Computed values

At the PBEsol+DMFT level, a neutral Mn vacancy (V_Mn) in Mn2Zr2CGe2 (I4/mmm) (calculated in a cell of 35 atoms) shows a largest lasting moment of a d shell in the paramagnet of 2.387 μB and a largest instantaneous moment of a d shell of 2.894 μB. According to PBEsol, the (101) surface of Co4NiAl5 (P4/mmm) (11.0 Å film) has a net magnetic moment of 0.2 μB/atom. At the HSE06+D3 level, a sheet of Zr2TiS6 (C2/m) (2-layer) shows a cleavage energy of 0.3 J/m2. According to PBEsol+SOC, the (111) face of AuCu3-type UPb3 (10.9 Å thin film) (remark: not the ground state; doubtful) has a density of states within about 0.2 eV of the Fermi level of 1.640 states/eV per atom, a largest spin moment on one atom of 2.030 μB and a largest orbital moment on one atom, in size of 3.388 μB. According to rVV10, substitutional Mo on the Se site (Mo_Se) (site 2 of 2) in gamma-GaSe (R3m) (1/14 substitution) (remark: doubtful: the moment doesn't fit the electron count, so bands are partly filled on this k-mesh) has a net spin moment of the cell of 2.294 μB and a largest spin moment on one atom of 1.914 μB. At the PET-OMat-S (machine-learned potential) level, the (010) surface of FeSb2 (Pnnm) (6.4 Å film) shows a surface energy of 0.9 J/m2. At the PBEsol level, a neutral Al-on-Cr antisite (Al_Cr) in CrAl (Imma) (calculated in a cell of 36 atoms) shows a density of states within about 0.4 eV of the Fermi level of 0.748 states/eV per atom, a spin polarisation near the Fermi level of -2.35 %, a net spin moment of the cell of 1.23 μB and a largest spin moment on one atom of 0.807 μB. According to r2SCAN, substitutional Sn on the Ga site (Sn_Ga) in HfPtGa (P-62c) (1/12 substitution) has a density of states within about 0.4 eV of the Fermi level of 0.280 states/eV per atom. According to r2SCAN, a neutral O vacancy (V_O) (next to 4 Ca) in pyrochlore Ca2Sb2O7 (calculated in a cell of 44 atoms) has a mean outward shift of the defect site's first shell of neighbours of 0.175 Å and a largest shift of a host atom of 0.180 Å. According to PET-OMat-S (machine-learned potential), a neutral Ge vacancy (V_Ge) in ordered Fe3Ge0.5Si0.5 (P4/mmm) (32 atoms per supercell, pure elements as reference) has a formation energy of 2.1 eV. According to HSE03, the (110) face of Co2PtNi2 (I4/mmm) (3.6 Å thin film) (remark: doubtful: the cells may be in different spin or electronic states, so their differences needn't come from the stated change) has a work function of 4.7 eV. At the PBEsol+D3(BJ) level, a neutral Ga-on-Al antisite (Ga_Al) in ordered In0.5Ga0.25Al0.25As (I-42m) (40 atoms per supercell, pure elements as reference) (remark: doubtful: it includes the strain energy of another functional's geometry) shows a formation energy of 0.2 eV.